According to rev-vdW-DF2, a sheet of W2ReS5Se (space group Cm) (1 layer) has a calculated band gap E_g of 0.00 eV. According to BEEF-vdW, Sr3NiAu (space group C2/m) has a calculated band gap E_g of 0.00 eV. According to evGW0@r2SCAN, triclinic BeCdHg₃S₅ (space group P1) has a calculated band gap E_g of 1.39 eV. At the HISS+SOC level, a (110) slab of orthorhombic GaAl₂P₃ (space group Cmc2₁) (7.6 Å thick layer) shows a calculated band gap E_g of 2.93 eV.